Calculated properties

We ran r2SCAN meta-GGA on a LuBiO2(11-20) slab (space group R-3m) (d_slab = 5.1 Å) and found that its electron work function is 3.1 eV.
We ran r2SCAN meta-GGA on a (11-20)-oriented slab of BaMoF6 (about 11 Å thick, orientation given in the ordered crystal's axes, with bromine in place of the outermost fluorine) and found that its largest local magnetic moment (spin contribution) is 1.320 μB.
When a Va_Si[0] center (next to 4 Ge) in Si4CGe3 (space group P-4m2) (cell size N_atoms = 64) is calculated with GFN1-xTB (tight binding), the mean density of states in a window of roughly ±0.4 eV centred on E_F is 0.209 states/eV per atom.
When a vanadium dopant on a germanium site in chalcopyrite MgGeAs2 (on 1 of 8 sublattice sites) is calculated with LAK, the net spin magnetic moment per cell is 1 μB and the largest local magnetic moment (spin contribution) is 1.243 μB.
We ran PET-MAD-S 1.6 (machine-learned potential) on MgCd4S3Se2 (space group R3m) and found that its elastic tensor component C44 is 14.55 GPa, its ν_H is 0.364, its polycrystalline longitudinal elastic wave velocity v_l is 4.069 km/s, its speed of sound (shear waves, polycrystal) is 1.882 km/s and its θ_D from the mean sound velocity is 212.7 K.
We ran r2SCAN meta-GGA on a FeCo6Ga3(010) slab (space group P2_1/m) (d_slab = 8.0 Å) and found that its net spin moment is 1.2 μ_B/atom.
We ran r2SCAN meta-GGA on a SrHOI(11-20) slab (space group P6_3mc) (d_slab = 4.2 Å) and found that its IP is 6.3 eV.
We ran DFT (PBEsol) on a Mn_Mg center in Mg3Ru3Ga2B (space group P31m) (on 1 of 9 sublattice sites) and found that its ΔE_sub is 0.0 eV.
We ran r2SCAN meta-GGA on RbK2OCl (space group P4/mbm) and found that its computed E_gap is 1.4 eV.
We ran HSE06 hybrid DFT on the (100) surface of V5Si (space group Cmmm) (4.1 Å film) and found that its electron work function is 4.5 eV.
When a Mg_Cu center in SrCuTaS4 (space group P2_1/m) (on 1 of 4 sublattice sites) is calculated with BLYP (remark: doubtful: it includes the strain energy of another functional's geometry), the ΔE_sub is -0.7 eV.
When a Zn2In3(100) slab (space group P4/mbm) (d_slab = 10.8 Å) is calculated with r2SCAN meta-GGA, the average nearest-neighbor distance is 2.720 Å, the vertical distance between the film's topmost and bottommost nuclei is 9.374 Å and the shortest interatomic distance is 2.532 Å.
We ran N12 on a Xe_i[0] center in SrCuBiSe3 (space group P-1) (36-atom supercell, elemental reference states) (remark: doubtful: it includes the strain energy of another functional's geometry) and found that its E_form is 2.1 eV.
We ran r2SCAN meta-GGA on a C_i[0] center in TiFe3Al2 (space group P4/mmm) (24-atom supercell, elemental reference states) (remark: doubtful: it includes the strain energy of another functional's geometry) and found that its E_form is 1.7 eV.
When Cs2NaTiBr6 (space group Fm-3m) is calculated with PET-OMat-S (machine-learned potential), the polycrystalline longitudinal elastic wave velocity v_l is 2.575 km/s, the speed of sound (shear waves, polycrystal) is 1.423 km/s and the θ_D from the mean sound velocity is 144.7 K.
When a Sr2Pd2Bi3(100) slab (space group C2/m) (d_slab = 10.6 Å) is calculated with HSE06 hybrid DFT, the mean density of states in a window of roughly ±0.2 eV centred on E_F is 0.204 states/eV per atom.
We ran r2SCAN meta-GGA on a BaBiS2F(100) slab (space group P4/nmm) (d_slab = 4.2 Å) and found that its EA is 4.2 eV.
When a Va_Na[0] center (9-fold site) in Na4CdAs2 (space group R-3m) (28-atom supercell, elemental reference states) is calculated with optPBE-vdW (remark: doubtful: it includes the strain energy of another functional's geometry), the E_form is 1.6 eV.
When a WPd5Cu4(101) slab (space group P4/mmm) (d_slab = 11.0 Å) is calculated with r2SCAN meta-GGA, the electron work function is 4.6 eV.
We ran HSE06 hybrid DFT on a VSn2(0001) slab (space group P6_422) (d_slab = 7.3 Å) (remark: doubtful) and found that its electron work function is 4.2 eV.
When an atomically thin sheet of WSSe (space group Pmma) (layer count 1) is calculated with rVV10, the EA is 3.9 eV.
We ran vdW-DF3-opt1 on the (110) surface of HgZnO2 (space group I-42d) (8.8 Å film) and found that its IP is 6.3 eV.
When a B_Si center in V2Si2O7 (space group C2/m) (on 1 of 6 sublattice sites) is calculated with HSE06 hybrid DFT (remark: doubtful: the cell isn't fully relaxed), the computed largest energy gap near the Fermi level is 1.087 eV, the computed E_gap (HOMO-LUMO) is 0.601 eV, the net spin magnetic moment per cell is 11 μB and the largest local magnetic moment (spin contribution) is 1.661 μB.
We ran r²SCAN+rVV10 on Pb2Sn2SeS2Te (space group Amm2) and found that its V/N is 27 Å3/atom.
We ran HSE06 hybrid DFT on a P_As center in In4N2AsSb (space group Pmm2) (on 1 of 4 sublattice sites) and found that its mean density of states in a window of roughly ±0.4 eV centred on E_F is 0.137 states/eV per atom.
We ran DFT (PBEsol) on a Sc_Mg[0] center in MgScNb2N4 (space group P2/m) (cell size N_atoms = 32) and found that its mean density of states in a window of roughly ±0.4 eV centred on E_F is 0.321 states/eV per atom.
When a neutral Te vacancy (site 4 of 4) in ZrPtSe2Te2 (space group P3m1) (36-atom cell, from the pure elements) is calculated with OFR2 (remark: doubtful: it includes the strain energy of another functional's geometry), the E_form is 1.7 eV.
We ran HSE06 hybrid DFT on a (110)-oriented slab of NiFe (~10 Å thick ({110} of the parent cubic lattice)) and found that its computed E_gap is 0.0 eV.
We ran r²SCAN+D3(BJ) on Hf5Te4 (space group I4/m) and found that its mean density of states in a window of roughly ±0.2 eV centred on E_F is 0.545 states/eV per atom.
When a Ga_Al center (site 3 of 4) in Al6PAs5 (space group Cm) (on 1 of 18 sublattice sites) is calculated with DFT (PBEsol), the lattice parameter along the a axis is 6.912 Å, the cell length b is 11.97 Å, the lattice parameter c is 6.912 Å, the mean distance between the dopant and its 4 nearest neighbours is 2.443 Å and the relative change in volume per atom is -0.056 %.
When Fe6BGe2 (space group P-62m) is calculated with HSE06 hybrid DFT, the mean density of states in a window of roughly ±0.4 eV centred on E_F is 0.306 states/eV per atom, the near-E_F spin polarization is -33.92 % and the largest local magnetic moment (spin contribution) is 2.743 μB.
We ran r2SCAN meta-GGA on a Sc_Lu center in LuVO4 (space group C2/c) (on 1 of 4 sublattice sites) and found that its ΔE_sub is 0.8 eV.